Simulation summary

We ran GGA-PBE on a freestanding sheet of BaPbSn2F8 (barium lead tin fluoride) (+3% biaxial strain in its plane) and found that its energy relative to the unstrained cell is 7.757 meV/atom and its mean in-plane stress, positive in tension is 1.600 N/m.
When alpha-PtO2 in P-3m1 is calculated with r2SCAN+rVV10, the lattice constant a is 3.134 Å, the lattice constant c is 4.014 Å, the density is 11.04 g/cm³ and the mean distance to the nearest neighbour is 2.035 Å. In the lab, it shows a = 3.08, c = 4.19 Å (hexagonal) and a density of 10.2 g/cm³.